According to r²SCAN+rVV10 on r²SCAN geometries, one impact of a neutral 50 eV Ar atom on HfO2(-111) (monoclinic, clean surface) (incident along the normal, on a line that passes 0.80 Å from O 1.2 Å below the top and 1.59 Å from Hf 1.2 Å below the top, slab at 0 K) (remark: not checked against measurements; one trajectory, not a mean) has a lasting energy change (of the relaxed slab holding the Ar and whatever left it, at rest, over the untouched slab and the free projectile) of 4.92 eV.

At the RPBE on r²SCAN geometries level, one impact of a neutral 35 eV Ar atom on dimerized Si(100) (2×1) with a single Cl chemisorbed on every dimer atom (incident along the normal, aimed at a point 0.1 Å from the highest Si atom, on a line that passes 0.75 Å from Cl 1.9 Å above the top and 0.10 Å from Si at the top, slab at 0 K) (remark: not checked against measurements; one trajectory, not a mean) shows a post-impact energy of the relaxed slab and all species leaving it, kinetic energy excluded, with respect to the original slab and the isolated projectile of 4.68 eV.